Calculated properties

Compound; Symmetry; Case; Functional; Remark; Calculated Eg [eV]
CuAuInSn2; P3m1; -; TM; -; 0.00
Na3TaF8; C2/c; at 6 GPa; LDA; -; 5.11
Zn8S5Se2Te; P3m1; biaxially strained by -1.5% in the (0001) plane; GGA-PBEsol; doubtful: the gap is so narrow that the bands may be crossed or inverted; 0.05
Mn3Si2Te6; P-31c; at 4.5 GPa; HSE; not the ground state; 0.00
W2SeTe3; Pm; +2.25% biaxial (001) strain at constant perpendicular cell length; HSE06+D3(BJ); -; 0.00
LiAuSe; Cmcm; -; HSEsol; -; 1.63
C2H6Zn; P21/c; at 2 GPa; M06-SX; -; 5.58
α-Ga4GeO8; -; uniaxial strain ∥ [010]: +3%, transverse dimensions constant; r²SCAN; -; 2.63
Nb11V; Cmmm; -; HSE; -; 0.00
MgHg2F6; P-31m; -; HSE; -; 3.52
Cs4TaNb3N8; P-4; -; B3LYP; -; 3.13
SrCrPO2; P4/mmm; at 4 GPa; r²SCAN; -; 0.00
ZrVCu2Si4; P4mm; -; HSE; -; 0.00
AuSi; P63/mmc; -; HSE; -; 0.00
V3CuN; Pm-3m; -; HSE; -; 0.00
MgHg3Se4; Pc; -; ωB97X; -; 4.62